## WPCl, sheet, +4% biaxial strain in its plane
DFT-PBE results
frequency of the lowest Γ-point optical mode (negative values denote imaginary frequencies): 173.8 cm⁻¹

## YScGaN3 (P3m1)
SevenNet-l3i5 (machine-learned potential) results
frequency of the lowest Γ-point optical mode (negative values denote imaginary frequencies): 92.20 cm⁻¹

## LaLuIn2O6 (R32)
DFT-PBEsol results
frequency of the lowest Γ-point optical mode (negative values denote imaginary frequencies): -166.3 cm⁻¹

## Ta2TiSi6 (C222)
MACE-MPA-0 (machine-learned potential) results
frequency of the lowest Γ-point optical mode (negative values denote imaginary frequencies): 123.1 cm⁻¹

## ordered In0.4Ga0.6P (#160)
GFN1-xTB (tight binding) results
frequency of the lowest Γ-point optical mode (negative values denote imaginary frequencies): 37.48 cm⁻¹

## ordered In0.25Ga0.25Al0.5N (#25)
DFT-PBEsol results
frequency of the lowest Γ-point optical mode (negative values denote imaginary frequencies): 118.8 cm⁻¹
average electronic part of the relative permittivity: 5.724

## Ag1 Al1 Li2 (#225), at the lattice parameters of Li2AgSn
RPBE results
frequency of the lowest Γ-point optical mode (negative values denote imaginary frequencies): 80.54 cm⁻¹

## cadmium diarsenide (CdAs2) (#98), +2% (001) biaxial strain
PW91 results
frequency of the lowest Γ-point optical mode (negative values denote imaginary frequencies): 50.90 cm⁻¹

## Ge3 Hf3 N8 (#5)
PET-MAD-S 1.6 (machine-learned potential) results
frequency of the lowest Γ-point optical mode (negative values denote imaginary frequencies): 58.21 cm⁻¹

## Cr1 Mo1 O6 (#90)
SevenNet-0 (machine-learned potential) results
frequency of the lowest Γ-point optical mode (negative values denote imaginary frequencies): -339.4 cm⁻¹

## NiAgCu2 (R-3m)
MACE-MPA-0 (machine-learned potential) results
frequency of the lowest Γ-point optical mode (negative values denote imaginary frequencies): 62.13 cm⁻¹

## S1 Se1 W1 (#164)
GFN1-xTB (tight binding) results
frequency of the lowest Γ-point optical mode (negative values denote imaginary frequencies): 22.88 cm⁻¹

## orthorhombic BTO
DFT-PBEsol results
remark: doubtful
frequency of the lowest Γ-point optical mode (negative values denote imaginary frequencies): -78.67 cm⁻¹

## ZrNbSi2 (Pmmm), at 7.5 GPa
DFT-PBEsol results
frequency of the lowest Γ-point optical mode (negative values denote imaginary frequencies): 64.63 cm⁻¹

## titanium orthosilicate (TiSiO4) (#216)
DFT-PBEsol results
frequency of the lowest Γ-point optical mode (negative values denote imaginary frequencies): 17.31 cm⁻¹
average electronic part of the relative permittivity: 2.597
static refractive index n(0) averaged over directions: 1.612
birefringence n_∥ − n_⊥ relative to the optic axis: 0.000

## BC2As (Pmm2), +1% biaxial strain in the (100) plane
DFT-PBEsol results
frequency of the lowest Γ-point optical mode (negative values denote imaginary frequencies): 339.9 cm⁻¹

## Hg1 K2 Te4 Ti1 (#121), -1.5% (001) biaxial strain
DFT-PBE results
frequency of the lowest Γ-point optical mode (negative values denote imaginary frequencies): 30.48 cm⁻¹

## CuAu-ordered GaP0.5As0.5, at the lattice parameters of Al2PAs
DFT-PBE results
frequency of the lowest Γ-point optical mode (negative values denote imaginary frequencies): 88.46 cm⁻¹

## Ge1 Nb1 Si1 Zr1 (#25)
PET-MAD-S 1.6 (machine-learned potential) results
frequency of the lowest Γ-point optical mode (negative values denote imaginary frequencies): 29.75 cm⁻¹

## CoAl3 (P4/mmm), +1.2% uniaxial strain along [100]
PET-OMat-S (machine-learned potential) results
frequency of the lowest Γ-point optical mode (negative values denote imaginary frequencies): 61.15 cm⁻¹

## Cd2 Pb1 Se3 (#44)
SevenNet-l3i5 (machine-learned potential) results
frequency of the lowest Γ-point optical mode (negative values denote imaginary frequencies): 23.34 cm⁻¹

## Ag3 Cu1 Ni2 Sn2 (#6)
PET-OMat-S (machine-learned potential) results
frequency of the lowest Γ-point optical mode (negative values denote imaginary frequencies): 42.29 cm⁻¹

## HfNb4C5 (R-3m)
PET-OMat-S (machine-learned potential) results
frequency of the lowest Γ-point optical mode (negative values denote imaginary frequencies): 92.03 cm⁻¹

## zinc-blende aluminum arsenide (#216), -1% (001) biaxial strain
DFT-PBEsol results
frequency of the lowest Γ-point optical mode (negative values denote imaginary frequencies): 355.6 cm⁻¹